Simulation summary

When CoB (Pnma) is calculated with GGA-PBEsol, the density of states at the Fermi level is 0.101 states/eV per atom.
We ran r²SCAN+rVV10 on arsenic substituting for tellurium in ZrWS2Te2 (P-6m2) (1 of 8 replaced) and found that its density of states within about 0.4 eV of the Fermi level is 0.448 states/eV per atom.
We ran GGA-PBE on the (110) surface of Ti2ZnSn (Pmmm) (11.8 Å film) and found that its work function is 4.2 eV.
We ran rev-vdW-DF2 on sulfur substituting for bromine (site 2 of 2) in CsBrF4 (C2/m) (1 of 4 replaced) and found that its net spin moment of the cell is 1 μB and its largest spin moment on one atom is 0.420 μB.
When WNb3Se4S4 (P1) is calculated with PBE+D3(BJ), the calculated band gap is 0.0 eV.
We ran rev-vdW-DF2 on Ni3CoSi4 (Pm) and found that its density of states within about 0.4 eV of the Fermi level is 0.285 states/eV per atom.
We ran GGA-PBE on the (010) surface of HfZr2CN2 (Immm) (9.2 Å film) and found that its mean distance to the nearest neighbour is 2.205 Å, its distance between the film's outermost nuclei is 7.010 Å and its shortest distance between two atoms is 2.119 Å.
When HgB2CSi (Pmn21) is calculated with PET-MAD-S 1.6 (machine-learned potential), the volume is 14 Å³ per atom.
We ran GGA-PBE on SnGe2SeTe2 (P3m1) (remark: doubtful: it includes the strain energy of another functional's geometry) and found that its formation energy is -0.2 eV per atom.
When the (110) face of CsCl-type OsZr (film thickness 13.9 Å) is calculated with DFT-LDA, the density of states within about 0.2 eV of the Fermi level is 0.619 states/eV per atom.
When a sheet of Ge2AsP (Cm) (2 layers) is calculated with PBE+D3(BJ) (remark: doubtful), the electron affinity is 4.1 eV.
We ran r²SCAN+rVV10 on the (110) surface of YScN2 (P4/mmm) (4.7 Å film) and found that its electron affinity is 2.2 eV.
We ran PBE+D3(BJ) on the (10-10) face of In6P3SbAs2 (P31m) (film thickness 12.8 Å) and found that its ionization energy is 4.8 eV.
When a 2D form of Ga2SeS (P-3m1) (4-layer-thick film) is calculated with HSE06@PBE, the ionization energy is 5.8 eV.
We ran PET-OMAD-S (machine-learned potential) on the (010) surface of WP2 (Cmc21) (16.7 Å film) and found that its surface energy is 1.4 J/m².
When Ag3CuBr4 (P-43m) is calculated with GFN1-xTB (tight binding), the electron effective mass is 0.60 electron masses.
We ran r2SCAN meta-GGA on iodine substituting for tellurium in a sheet of PtTiSe3Te (1 of 6 replaced) (remark: doubtful) and found that its work function is 4.9 eV.
We ran PW91 on the (001) face of NbTi4N5 (Immm) (film thickness 7.6 Å) and found that its density of states within about 0.2 eV of the Fermi level is 0.595 states/eV per atom.
We ran revPBE on a 2D form of Pt2TiS2Se4 (remark: doubtful) and found that its ionization energy is 5.4 eV.
We ran r²SCAN+D3(BJ) on arsenic substituting for selenium in Sn2S3Se (P3m1) (1 of 4 replaced) and found that its lattice constant a is 3.679 Å, its lattice constant c is 12.18 Å, its mean distance from the doped site to its 3 nearest neighbours is 2.708 Å and its change in volume per atom is -0.101 %.
When the (100) surface of MnP-type PtGe (Pnma) (11.5 Å film) is calculated with GGA-PBEsol, the surface energy is 1.5 J/m².
When Hf2Ti2VN5 (I4mm) is calculated with GGA-PBEsol, the density of states within about 0.4 eV of the Fermi level is 0.487 states/eV per atom.
When a neutral B vacancy (site 3 of 4) in CoNi2B3 (Amm2) (36-atom cell) is calculated with GGA-PBE, the density of states within about 0.4 eV of the Fermi level is 0.454 states/eV per atom.
We ran GGA-PBEsol on the (100) face of B11 AgTi (P4/nmm) (film thickness 4.3 Å) and found that its surface energy is 1.9 J/m².